Calculations on a (100) slab of tetragonal YMnAl (space group #129) (4.2 Å thick) with DFT-PBEsol (remark: doubtful) yield a mean distance to the nearest neighbour of 2.370 Å, a distance between the film's outermost nuclei of 2.530 Å and a shortest distance between two atoms of 2.291 Å.
With PBE+D3(BJ), we obtain for an ultrathin sheet of monoclinic HfPtS2Te2 (space group #6) (1-layer) a mean distance to the nearest neighbour of 2.531 Å, a height between the outermost atoms of 3.334 Å, a lattice constant a of 3.750 Å and a lattice constant b of 6.152 Å.